Simulation summary

[r2SCAN+D3(BJ)] Hf2TeSeH2Br2 in Pm, No. 6: ΔE_f = -1.2 eV per atom
[r²SCAN] Y2GaAlN4 in C2/m, No. 12, +1% [010] uniaxial strain, lateral dimensions fixed (remark: doubtful): average electron effective mass = 0.39 m_0